Computed values

We ran LAK on r2SCAN geometries on an O atom (bonded to 1 In, 2 Ga and 1 Zn; to 1 In and 2 Ga without the defect; 2.63 Å from the defect) at interstitial H (charge +1; as a hydroxyl; nearest metals Zn at 2.4 Å, Ga at 2.4 Å, Zn at 2.6 Å, In at 2.7 Å and Ga at 2.8 Å) in amorphous indium gallium zinc oxide with an atomic ratio of In:Ga:Zn = 1:1:4 (remark: such values missed their lab check; a learned potential made the glass; includes a lasting rearrangement of the glass) and found that its quadrupole coupling C_Q of ¹⁷O is 3.76 MHz.
We ran HSE06 on r2SCAN geometries on an O atom (bonded to 3 Ga; 2.66 Å from the defect) at an O vacancy with one H 2.9 Å away (charge -1; as H on metal; the missing O was bonded to 3 Ga; the metals nearest to the vacant site are Ga at 1.6 Å, Ga at 1.6 Å, Ga at 2.1 Å, Ga at 3.4 Å and Ga at 3.4 Å) in non-crystalline Ga-Zn oxide of metal composition Ga:Zn = 5:1 (remark: such values missed their lab check; a learned potential made the glass; metals trap two of the electrons) and found that its quadrupole coupling C_Q of ¹⁷O is 4.72 MHz.
We ran HSE06 on r2SCAN geometries on an O atom (bonded to 4 Zn; 2.99 Å from the defect) at an O vacancy (charge +2; the missing O was bonded to 4 Zn; nearest metals Zn at 2.1 Å, Zn at 2.6 Å, Zn at 2.7 Å, Zn at 2.8 Å and Zn at 3.4 Å) in non-crystalline Ga-Zn oxide of metal composition Ga:Zn = 1:5 (remark: such values missed their lab check; a learned potential made the glass; the sign means little, as η is near 1) and found that its quadrupole coupling C_Q of ¹⁷O is -1.44 MHz.
When an O atom (bonded to 1 Ga and 2 Zn; 2.84 Å from the defect) at an O vacancy (charge +2; the missing O was bonded to 2 Ga and 1 Zn; nearest metals Zn at 2.2 Å, Ga at 2.9 Å, Ga at 3.4 Å, Ga at 3.4 Å and Zn at 3.4 Å) in non-crystalline Ga-Zn oxide of metal composition Ga:Zn = 2:1 is calculated with HSE06 on r2SCAN geometries (remark: such values missed their lab check; a learned potential made the glass; includes a lasting rearrangement of the glass), the quadrupole coupling C_Q of ¹⁷O is 4.82 MHz.
When an O atom (bonded to 3 In and 1 Ga; 2.67 Å from the defect) at an O vacancy holding one H (charge -1; as H on metal; the missing O was bonded to 4 In; nearest metals In at 2.2 Å, In at 2.3 Å, In at 2.5 Å, In at 2.6 Å and Ga at 3.5 Å) in amorphous indium gallium zinc oxide with an atomic ratio of In:Ga:Zn = 3:1:1 is calculated with r²SCAN (remark: such values missed their lab check; a learned potential made the glass; it may ionize in a larger cell; metals trap two of the electrons, and in HSE06 such forms are almost never as stable as charge +1; the sign means little, as η is near 1), the quadrupole coupling C_Q of ¹⁷O is 3.42 MHz and the field-gradient asymmetry η is 1.
We ran r²SCAN on an O atom (bonded to 2 Ga and 2 Zn; 3.76 Å from the defect) at an O vacancy with one H 4.8 Å away (charge -1; as H on metal; the missing O was bonded to 1 In and 2 Zn; the metals nearest to the vacant site are In at 1.4 Å, Zn at 2.0 Å, Zn at 2.5 Å, Zn at 3.1 Å and Zn at 3.3 Å) in amorphous In-Ga-Zn oxide (In:Ga:Zn = 1:1:2) (remark: such values missed their lab check; a learned potential made the glass; metals trap two of the electrons, and in HSE06 such forms are almost never as stable as charge +1) and found that its quadrupole coupling C_Q of ¹⁷O is 3.19 MHz and its field-gradient asymmetry η is 0.24.
When an O atom (bonded to 1 In and 2 Ga; 3.80 Å from the defect) at an O vacancy (charge 0; the missing O was bonded to 2 In, 1 Ga and 1 Zn; nearest metals In at 1.7 Å, Ga at 1.8 Å, Zn at 2.2 Å, In at 2.4 Å and In at 3.4 Å) in amorphous indium gallium zinc oxide with an atomic ratio of In:Ga:Zn = 3:2:1 is calculated with LAK on r2SCAN geometries (remark: such values missed their lab check; a learned potential made the glass; the sign means little, as η is near 1), the quadrupole coupling C_Q of ¹⁷O is 3.83 MHz.
When an O atom (bonded to 2 Ga and 1 Zn; 3.52 Å from the defect) at an O vacancy (charge +2; the missing O was bonded to 1 In and 3 Ga; nearest metals In at 2.0 Å, Ga at 2.3 Å, Ga at 2.3 Å, Ga at 2.6 Å and Ga at 3.4 Å) in amorphous indium gallium zinc oxide with an atomic ratio of In:Ga:Zn = 1:2:1 is calculated with LAK on r2SCAN geometries (remark: such values missed their lab check; a learned potential made the glass; includes a lasting rearrangement of the glass), the quadrupole coupling C_Q of ¹⁷O is 4.97 MHz.
We ran r²SCAN on an O atom (bonded to 1 In and 2 Ga; 2.44 Å from the defect) at an O vacancy holding one H (charge +1; as H on metal; the missing O was bonded to 2 Ga and 1 Zn; nearest metals Ga at 1.7 Å, Ga at 2.2 Å, Zn at 2.7 Å, Ga at 2.9 Å and Ga at 3.5 Å) in amorphous In-Ga-Zn oxide (In:Ga:Zn = 1:4:1) (remark: such values missed their lab check; a learned potential made the glass) and found that its quadrupole coupling C_Q of ¹⁷O is 4.90 MHz and its field-gradient asymmetry η is 0.68.
When an O atom (bonded to 3 In; 2.68 Å from the defect) at interstitial H (charge -1; as a hydroxyl; nearest metals In at 2.5 Å, In at 2.6 Å, In at 2.6 Å, In at 2.8 Å and In at 2.9 Å) in non-crystalline In-Zn oxide of metal composition In:Zn = 5:1 is calculated with LAK on r2SCAN geometries (remark: such values missed their lab check; a learned potential made the glass; it may ionize in a larger cell; metals trap two of the electrons, and in HSE06 such forms are almost never as stable as charge +1), the quadrupole coupling C_Q of ¹⁷O is 4.95 MHz.
When an O atom (bonded to 2 In and 2 Zn; 2.64 Å from the defect) at an O vacancy (charge +2; the missing O was bonded to 2 In and 1 Zn; nearest metals Zn at 1.9 Å, In at 2.2 Å, In at 2.3 Å, In at 3.2 Å and In at 3.5 Å) in amorphous indium gallium zinc oxide with an atomic ratio of In:Ga:Zn = 10:1:1 is calculated with LAK on r2SCAN geometries (remark: such values missed their lab check; a learned potential made the glass), the quadrupole coupling C_Q of ¹⁷O is 3.08 MHz.
When an O atom (bonded to 2 In and 1 Ga; 3.40 Å from the defect) at interstitial H (charge +1; as a hydroxyl; nearest metals Ga at 2.4 Å, Ga at 2.5 Å, In at 3.0 Å, Ga at 3.2 Å and Ga at 3.3 Å) in amorphous In-Ga oxide (In:Ga = 1:2) is calculated with r²SCAN (remark: such values missed their lab check; a learned potential made the glass; includes a lasting rearrangement of the glass), the quadrupole coupling C_Q of ¹⁷O is -4.45 MHz and the field-gradient asymmetry η is 0.86.